Computed values

r²SCAN gives W at the Σ7 (0001) twist grain boundary in hcp Ru (substituting for Ru 3.2 Å from the boundary plane, one solute atom per 1.33 nm²) (remark: this method missed its lab check) a dopant or impurity segregation energy, bulk Ru substitutional site as zero (negative if trapped) of -0.04 eV.